{"formula": "amorphous indium gallium zinc oxide with an atomic ratio of In:Ga:Zn = 3:1:2", "case": "O atom (bonded to 1 In and 3 Zn; 3.48 Å from the defect) at an O vacancy holding one H (charge -1; as H on metal; the missing O was bonded to 1 In, 1 Ga and 2 Zn; nearest metals Ga at 2.0 Å, Zn at 2.1 Å, Zn at 2.1 Å, In at 2.5 Å and Ga at 3.3 Å)", "xc": "r2SCAN", "remark": "such values missed their lab check; a learned potential made the glass; it may ionize in a larger cell; metals trap two of the electrons, and in HSE06 such forms are almost never as stable as charge +1", "quadrupole coupling C_Q of ¹⁷O [MHz]": -2.40, "field-gradient asymmetry η": 0.80}
{"formula": "amorphous gallium-zinc oxide (1:1 Ga:Zn)", "case": "O atom (bonded to 1 Ga and 2 Zn; 2.92 Å from the defect) at interstitial H (charge +1; as a hydroxyl; nearest metals Zn at 2.4 Å, Zn at 2.5 Å, Zn at 2.5 Å, Ga at 3.0 Å and Zn at 3.0 Å)", "xc": "r2SCAN", "remark": "such values missed their lab check; a learned potential made the glass", "quadrupole coupling C_Q of ¹⁷O [MHz]": 4.96, "field-gradient asymmetry η": 0.60}